First-principles data

TiN(111), with a full layer of O in the places of the next N, and H on one O in three versus amorphous SiO2 with 4.1 OH per nm², initial uptake of MoCl5 after the inhibitor trimethoxy(propyl)silane (100 Pa; a layer with a one-molecule gap in each cell wherever it stays), precursor at 10 Pa; transition-state theory on optB88-vdW//r2SCAN+rVV10 (no better than guessing on published processes) (remark: r2SCAN+rVV10 missed its lab check on sticking probabilities; first steps on ideal surfaces, not a film's selectivity; one patch of a glass that a learned potential made; the slab has a lower form; this approach missed its lab check on selectivity; uptake on SiO2 may be too low; uptake on oxidised TiN is rough); log10 of the uptake rate on oxidised TiN over that on SiO2 (250 °C): 2.3; log10 of the uptake rate on oxidised TiN over that on SiO2 (400 °C): 2.9; log10 of the uptake rate on oxidised TiN over that on SiO2 (550 °C): 1.0